DFT results

C18H4I4N4S4 (P-1)
functional: rVV10
volume per atom: 15.7 Å³/atom

orthorhombic IrPO2F6 (Cmmm)
functional: rev-vdW-DF2
volume per atom: 13.1 Å³/atom

monoclinic MgAl2Se2Te2 (C2)
functional: PET-MAD-S 1.6 (machine-learned potential)
volume per atom: 29.1 Å³/atom

monoclinic Ga6AlInAs7Sb (Cm)
functional: PET-OMat-S (machine-learned potential)
volume per atom: 25.2 Å³/atom